DFT results

Compound	Symmetry	Method	Remark	Result
BaAs	P-6m2	DFT-LDA	-	elastic constant C44 18.55 GPa; Poisson's ratio from the Hill-averaged bulk and shear moduli 0.304; polycrystalline longitudinal elastic wave velocity v_l 3.454 km s⁻¹; isotropic aggregate V_S 1.833 km s⁻¹; Debye temperature from elastic constants 188.1 K
Au₃AgLa	Imm2	r2SCAN meta-GGA	doubtful: the cell and its end members may not have kept one structure	ΔH_mix relative to LaAu₄ (I4/mmm) and LaAg₄ (I4/mmm) -28.83 meV atom⁻¹
Pb8SSe3Te4	R-3m	PET-MAD-S 1.6 (machine-learned potential)	without LO-TO splitting	highest optical phonon frequency at Γ 140 cm^-1
Al₂PtRh	Fm3̄m	r2SCAN meta-GGA	-	mass per unit volume 10.59 g/cm^3; average nearest-neighbor distance ⟨d_NN⟩ 2.617 Å; a-axis lattice constant 6.044 Å; minimum pair distance r_min around Rh sites 2.617 Å